Computed values

beta-alumina (NaAl11O17)
functional: HSE06
computed VBM–CBM gap: 6.48 eV
measured: band gap 6.0 eV (β-alumina)

titanite-type CaSi2O5
functional: r2SCAN+D3
computed VBM–CBM gap: 5.94 eV

Na2Ti3O7 in P21/m
functional: revPBE
computed VBM–CBM gap: 3.03 eV
measured: optical gap 3.7 eV (pristine, undoped, UV-vis diffuse reflectance)

B20 MnSi in P213
functional: r2SCAN+rVV10
computed VBM–CBM gap: 0.00 eV
measured: band gap 0 eV (a metal, no gap)